1. BaZnF5 (C2/c): r2SCAN meta-GGA softest optical mode frequency at q = 0 (negative if unstable) -25.13 cm⁻¹
2. Ni3In2Ge (P6/mmm), on the lattice of Ni3In2Sn: DFT (PBEsol) (remark: without LO-TO splitting) highest-frequency Γ mode without LO–TO splitting 254 cm⁻¹
3. tetragonal LaSb2O4I (P4/mmm): AM05 (remark: without LO-TO splitting) highest-frequency Γ mode without LO–TO splitting 494 cm⁻¹
4. Ti2Al2CN (Imm2): SG4 near-Fermi-level density of states (DOS, window half-width ≈ 0.2 eV) 0.484 states/eV per atom
5. tetragonal PbZnCu2Se4 (I-42m): r2SCAN meta-GGA volume per atom 24 A^3/atom
6. orthorhombic Ga2RhIn3 (Immm): r2SCAN meta-GGA calculated density 8.098 g/cm³, nearest-neighbor distance averaged over all atoms 2.742 Å, a-axis length 3.024 Å, b-axis length 4.772 Å, c-axis length 16.67 Å, mean first-shell distance ⟨R⟩ for the In site 3.284 Å
7. tetragonal ordered Sr1.5Ca0.5Cu (P4/mmm): BEEF-vdW volume per atom 35 A^3/atom
8. V10CrMo (C2/m): N12 near-Fermi-level density of states (DOS, window half-width ≈ 0.4 eV) 1.448 states/eV per atom, formation energy referenced to the Cmmm phases of V5Cr and V5Mo 4.591 meV per atom